Ni3MgCaO8 [Cm]
functional: hybrid DFT (HSE06)
energy of mixing from Ca2Ni3O8 and Mg2Ni3O8 in the C2/m structure: 21.91 meV/atom